DFT results

Formula & System & Method & Remark & Lowest of three vibrational eigenfrequencies with only the N atom free to move [cm⁻¹] & Median of the three nitrogen vibration frequencies in the rigid-lattice approximation [cm⁻¹] & N vibrational frequency (highest of three modes, frozen lattice) [cm⁻¹] \\
\hline
atomic N on the Cu(111) surface & the most weakly bound atom of an adsorbed layer of 9.9 N atoms/nm² (5 per cell), with the others left on the surface, most stable site & rev-vdW-DF2 & the layer reconstructs the surface, and other reconstructions may be lower; metastable, as a structure with two adatoms bonded lies lower & 435 & 461 & 528 \\